Computed values

| Compound | Case | Theory | Remark | Spin-up minus spin-down s-electron count in the atomic PAW sphere [electrons] | p spin population ρp inside the atom's PAW sphere [electrons] | Atomic d spin population ρd within the PAW radius [electrons] |
|---|---|---|---|---|---|---|
| am-InGaZnO4 | In atom (neighbours O at 2.04, 2.18, 2.18 and 2.22 Å; nearest metal Zn at 2.83 Å; 2.55 Å from the defect) at an O vacancy holding one H (charge 0; as H on metal; the missing O was bonded to 1 In and 3 Zn; nearest metals Zn at 1.7 Å, Zn at 1.9 Å, Zn at 2.6 Å, In at 2.7 Å and Ga at 3.2 Å) | LAK on r2SCAN geometries | a learned potential made the glass; this form is never the stable one in HSE06 | 0.043 | 0.054 | 0.017 |